DFT results

When a sheet of In2SeS (P3m1) (1 layer) is calculated with PBE+D4 (remark: doubtful), the E_vac − E_CBM is 4.5 eV.
When Cu_Ti⁰ in TiCuAl (P3m1) (27-site supercell, all Δμ = 0 relative to the elemental phases) is calculated with DFT (PBE), the E_f is 0.1 eV.
We ran PET-OMat-S (machine-learned potential) on Fe4Co6MnNi5 (Fmmm) and found that its E_form is 0.0 eV atom⁻¹.
When NbMn(010) (Cmmm) (film thickness 6.8 Å) is calculated with DFT (PBE), the D(E) averaged from about 0.2 eV below to about 0.2 eV above E_F is 0.990 states/eV per atom, the spin polarisation in the vicinity of the Fermi level is -3.42 % and the largest local magnetic moment (spin contribution) is 2.179 μB.